DFT results

rev-vdW-DF2//r²SCAN+rVV10 predicts that the reaction O-ZnCl* + H2O → O-Zn(OH)* + HCl (co-reactant's ligand exchange; following O-H* + ZnCl2 → O-ZnCl* + HCl; the grafted Zn is bonded to one O and one OH of the surface) on OH-terminated amorphous InGaZnO₄ (6.9 OH nm⁻²) (1.16 nm² supercell) (remark: r2SCAN+rVV10 missed its lab check on barriers; a lower path may exist; no saddle was found; one patch of a glass that a learned potential made) has an activation energy from the adsorbed state of 2.36 eV.
LAK on r²SCAN geometries predicts that a Ga atom (bonded to 5 O; 3.86 Å from the defect) at interstitial H (charge -1; as H on metal; nearest metals Zn at 1.7 Å, Ga at 1.7 Å, Ga at 3.2 Å, Ga at 3.3 Å and Ga at 3.4 Å) in amorphous Ga-Zn oxide (Ga:Zn = 2:1) (remark: such values missed their lab check; a learned potential made the glass; usually not the lowest form at this charge; includes a lasting rearrangement of the glass) has a ⁷¹Ga quadrupole coupling constant (C_Q) of -11.8 MHz.
PBE0-D3(BJ)//ωB97X-D3(BJ) gives the gas-phase ion-pair formation e⁻ + SbH2(OSiMe3) → SbH2⁻ + OSiMe3⁺ (rearranged) + e⁻ (remark: not checked against measurements) a thermochemical threshold at 0 K of 8.01 eV.
optB86b-vdW on r²SCAN geometries predicts that iridium in an interstitial position in cubic NiSi₂ (nickel disilicide) [Fm3̄m, no. 225] (remark: not checked against measurements; it pushes an atom of Ni off its site) has a heat of solution of Ir from bulk iridium of 0.23 eV.